First-principles data

At the rev-vdW-DF2 on r²SCAN+rVV10 geometries level, one Ar atom in SnO2 with an amorphous structure (at one cell's bottleneck, in a ring of 5 Sn and 5 O atoms, centred 1.1 Å from the nearest atom of the undisturbed glass, closest contact Ar to O 2.54 Å) (remark: not checked against measurements; a learned potential made the glass; bonds of the glass change; a lower path may be missing) shows an ETS − E_gas for permeation (TS: highest point of the easiest path through the glass, gas: free-gas reference state) of 4.70 eV and a percolation barrier for diffusion through the glass, measured from the deepest site of 2.54 eV.
According to LAK ΔSCF on r²SCAN geometries, the nearest metal to an H on metal at an O vacancy holding two H (charge +2) in amorphous In-Ga-Zn oxide (In:Ga:Zn = 5:1:3) (remark: not checked against measurements; a learned potential made the glass; without the cell's charged background, about 0.2 eV higher per unit of positive charge; some sites include a lasting rearrangement of the glass) has an In 3d BE shift vs. the defect-free film's In mean (average of 5 In sites) of 0.28 eV, a minimum In 3d core-level shift (CLS) across 5 In sites, referenced to the mean In binding energy in the defect-free film of 0.02 eV and an In 3d binding energy minus its mean over In atoms in the defect-free film, highest of 5 sites where the atom in question is In of 0.74 eV.
At the DD-r²SCAN level, Cd(Ga)–Li(i) in wurtzite gallium(III) nitride (space group P6_3mc) (global-minimum configuration found for each charge state) (remark: not checked against measurements) shows a (0/+1) defect level above the top of the valence band of 0.31 eV, a pressure coefficient of the energy separation from the VBM up to the (+1/0) level of -3 meV/GPa and a pressure dependence of the (+1/0) level depth below EC, d(EC − ET)/dP of 40 meV/GPa.
At the HISS level, Sc(Hf)–H(i) in HfZrO4 (hafnium zirconate) (space group Pc) (spin-polarized, total moment 0 μB at charge state 0 and 1 μB at charge state -1) (remark: one charge is never the lowest (negative U)) shows a generalised configuration coordinate offset ΔQ between the 0 and -1 charge states of 1.72 amu^½ Å and a maximum displacement of any atom between the q = 0 and q = -1 geometries of 0.33 Å.
According to r2SCAN, In_Cd-doped wurtzite CdSe (P63mc, 1.39% of Cd sites, 2.4×10²⁰ cm⁻³) (periodically repeated neutral impurity, at the pure host's r2SCAN+rVV10 lattice constants, SOC not included) (remark: the same calculation in HSE06 missed its lab check) has a Fermi level position with respect to the valence band edge (EF − Ev) of 1.881 eV, a doping-induced increase in optical bandgap of 0.852 eV, a m*e,opt of 0.271 m0 and a bare plasma frequency ωp of 1.12 eV.
At the r2SCAN level, an In atom (with a share of the trapped electrons; neighbours O at 2.05, 2.08 and 2.14 Å; nearest metal In at 2.78 Å; 5.04 Å from the defect) at interstitial H (charge -1; as a hydroxyl; nearest metals Zn at 2.4 Å, In at 2.5 Å, Zn at 2.8 Å, Zn at 2.8 Å and Zn at 2.9 Å) in amorphous In-Zn mixed oxide with a molar In-to-Zn ratio of 2:1 (remark: not checked against measurements; a learned potential made the glass; it may ionize in a larger cell; metals trap two of the electrons, and in HSE06 such forms are almost never as stable as charge +1; includes a lasting rearrangement of the glass; without the cell's charged background, about 0.2 eV higher per unit of positive charge; with the core hole its sign may differ) shows an initial-state indium 1s core-electron binding energy minus its mean value in the film without defects of 0.45 eV and an In 1s binding energy shift without final-state effects, relative to the same atom in the absence of the defect of -0.19 eV.
According to RPBE, S trapped at a vacancy in Ni (space group Fm-3m) (ferromagnetic, vacancies in equilibrium, under 1 bar each of H2S and H2, if no compound forms) (remark: not checked against measurements) has a log₁₀ ceq (dissolved S atoms per host atom, T = 100 °C) of -12.8, a log₁₀ ceq (dissolved S atoms per host atom, T = 400 °C) of -7.3 and a log₁₀ ceq (dissolved S atoms per host atom, T = 800 °C) of -4.6.
According to PBEsol on HSE06 geometries, Cl(O)–Mg(Al) in alpha-aluminium oxide (charge +1, spin 1/2, about C1 symmetry, nucleus: Al with 5 O at 1.77 to 2.02 Å and 1 Cl at 2.26 Å, 2.02 Å from the atom with the most spin) (remark: this charge is never the stable one; the isotropic part lacks core polarization) has an a_iso(²⁷Al) of -8.53 MHz and a ²⁷Al anisotropic hyperfine constant b (A∥ = a + 2b) of 0.49 MHz.